DFT results

formula & functional & remark & energy change on swapping places with a surface atom [eV] \\
\hline
isolated Co(ads) on biaxially strained Cu(100) (ε = −3%, compressive) & r²SCAN+rVV10 & - & -0.185 \\
single W adatom on Pt-substituted Al(111) (Pt in 1/4 of the top layer) & r²SCAN+rVV10 & the adatom is metastable, as it's lower once it enters or rearranges the surface; the added element's arrangement is assumed & -2.893 \\